First-principles data

- indium copper manganese sulfide In₂CuMnS₄ (Amm2): r2SCAN formation energy -0.66 eV per atom